First-principles data

Within ωB97X-D3(BJ), the transition state of the gas-phase oxidative addition Ru(acac)2(CO) + CH3CH2I → Ru(C2H5)(acac)2I(CO) (singlet path; acac: acetylacetonate) is found to have a d(C–I) of the breaking bond of 2.61 Å, a breaking-bond C-I MBO of 0.43, a bond-forming Ru···C distance of 2.50 Å, a Mayer bond order of the forming Ru-C bond of 0.52, a bond-forming Ru···I distance of 2.73 Å and a Mayer bond order of the forming Ru-I bond of 0.76.
the vapor-phase oxidative addition (OA) step CoH(PF3)3 + CH3CH2I → CoH(C2H5)I(PF3)3 was studied in ωB97X-D3(BJ) (remark: a species has a lower, rearranged form; the path may end in a higher isomer of the product; a species is a high-lying singlet, not what would really form), where its C···I distance for the cleaved bond in the product equals 4.57 Å, its residual C···I Mayer bond order in the product after cleavage of that bond equals 0.05, its newly formed Co–C bond distance in the product equals 2.01 Å, its BO_Mayer(Co–C) of the new bond in the product equals 0.90, its newly formed Co–I bond distance in the product equals 2.56 Å and its BO_Mayer(Co–I) of the new bond in the product equals 0.82.